Within DFT-r2SCAN, AuSb2Zn (space group Cm, no. 8) is found to have a mean Bader basin volume (Au) of 24.1 Å³, a mean Bader basin volume (Zn) of 14.9 Å³ and a mean Bader basin volume (Sb) of 27.3 Å³. Within r2SCAN+U, pyroxmangite (MnO3Si) is found to have a mean Bader basin volume (Mn) of 10.5 Å³, a mean Bader basin volume (Si) of 2.8 Å³ and a mean Bader basin volume (O) of 14.9 Å³. Bi14O24W (space group P1, no. 1) was studied in DFT-r2SCAN, where its mean Bader basin volume (Bi) equals 20.5 Å³, its mean Bader basin volume (W) equals 12.0 Å³ and its mean Bader basin volume (O) equals 15.3 Å³. Fe5GaHf6 (space group Immm, no. 71) was studied in DFT-r2SCAN, where its mean Bader basin volume (Hf) equals 14.4 Å³, its mean Bader basin volume (Fe) equals 17.5 Å³ and its mean Bader basin volume (Ga) equals 18.9 Å³. Within DFT-r2SCAN, As3GaLa2Ni4 (space group P-4m2, no. 115) is found to have a mean Bader basin volume (La) of 20.3 Å³, a mean Bader basin volume (Ni) of 13.7 Å³, a mean Bader basin volume (Ga) of 15.3 Å³ and a mean Bader basin volume (As) of 19.5 Å³. CaF6Na2Ni (space group P2_1/c, no. 14) was studied in r2SCAN+U, where its mean Bader basin volume (Na) equals 8.4 Å³, its mean Bader basin volume (Ca) equals 11.4 Å³, its mean Bader basin volume (Ni) equals 8.8 Å³ and its mean Bader basin volume (F) equals 15.0 Å³. Within DFT-r2SCAN, AmNaO8W2 (space group I-4, no. 82) is found to have a mean Bader basin volume (Na) of 8.2 Å³, a mean Bader basin volume (Am) of 16.9 Å³, a mean Bader basin volume (W) of 10.0 Å³ and a mean Bader basin volume (O) of 14.2 Å³. Ga2Pt9Sn (space group P4/mmm, no. 123) was studied in DFT-r2SCAN, where its mean Bader basin volume (Pt) equals 16.7 Å³, its mean Bader basin volume (Ga) equals 10.3 Å³ and its mean Bader basin volume (Sn) equals 13.3 Å³.